With r2SCAN (on a learned potential's structures, which DFT didn't relax again where its forces were small, with any size correction from that potential's own relaxations), we obtain for Ca2Mn3O8 (space group C2/m) (remark: here with no correction for the supercell's size) a migration barrier for O by vacancies along the easiest path of 1.15 eV.